Computed values

Within r²SCAN+U, monoclinic K2ScCrO4 [P2/m, no. 10] is found to have an O 2p orbital occupancy per atom of 5.1 and a barycentre of the filled part of the O 2p band referenced to the valence band edge Ev of -2.65 eV.
C22H28MnN6O10S2 [P-1] was studied in r²SCAN+rVV10, where its N 2p orbital occupancy per atom equals 3.3, its barycentre of the filled part of the N 2p band referenced to the valence band edge Ev equals -5.09 eV, its H 1s orbital occupancy per atom equals 0.5, its barycentre of the filled part of the H 1s band referenced to the valence band edge Ev equals -7.64 eV, its Mn 3d orbital occupancy per atom equals 5.2 and its barycentre of the filled part of the Mn 3d band referenced to the valence band edge Ev equals -1.82 eV.
monoclinic Rb2CoPt2Se4 [C2/m, no. 12] was studied in r²SCAN+rVV10, where its conduction-band effective mass at 2° from [10−1] equals 1.1 m₀, its electron effective mass along the b axis equals 1.5 m₀ and its conduction-band effective mass at 9° from [101] equals 2.2 m₀.
tetragonal La2ZnAl7 [P-4m2, no. 115] was studied in DFT-r2SCAN, where its optical absorption per unit volume of a small spherical particle in water between 400 and 700 nm equals 11 μm²/μm³ and its optical absorption per unit volume of a small spherical particle in water between 700 and 1350 nm equals 4.4 μm²/μm³.
tetragonal MgMnCo2C [P4/mmm, no. 123] was studied in DFT-r2SCAN, where its EFG tensor eigenvalue Vzz for Mg equals 0.23 ×10²¹ V/m², its EFG asymmetry parameter η at the Mg site equals 0.11, its absolute value of eQV_zz/h at the magnesium nucleus equals 1.13 MHz, its highest ν_NQR(Mg) equals 0.338 MHz, its EFG tensor eigenvalue Vzz for Mn equals -13.4 ×10²¹ V/m² and its EFG asymmetry parameter η at the Mn site equals 0.01.
CsWOBr4 [C2] was studied in r²SCAN+U+rVV10, where its W–O nearest-neighbor distance equals 1.75 Å, its W–Br nearest-neighbor distance equals 2.51 Å and its Cs–Br nearest-neighbor distance equals 3.53 Å.
Within DFT-r2SCAN, rhombohedral MgIrF6 [R-3, no. 148] is found to have a net spin moment of 0.12 μB per atom.
K3Ta3O6(BO3)2 [P-62m] was studied in r²SCAN + spin-orbit coupling, where its valence-band spin splitting equals 0.00 meV and its CB spin splitting equals 0.00 meV.
Within DFT-r2SCAN, monoclinic Gd2SeCl4 [C2/c, no. 15] is found to have an enthalpy of formation of -2.49 eV per atom.
LaPd4Sn2 [I4/mcm] was studied in DFT-r2SCAN, where its enthalpy of formation equals -0.74 eV per atom.
triclinic C18H15NO3 [P-1, no. 2] was studied in r²SCAN+rVV10, where its electron effective mass equals 2.90 m₀.
rhombohedral RhPt [R-3m, no. 166] was studied in DFT-r2SCAN, where its optical absorption per unit volume of a small spherical particle in water between 400 and 700 nm equals 7.8 μm²/μm³ and its optical absorption per unit volume of a small spherical particle in water between 700 and 1350 nm equals 1.5 μm²/μm³.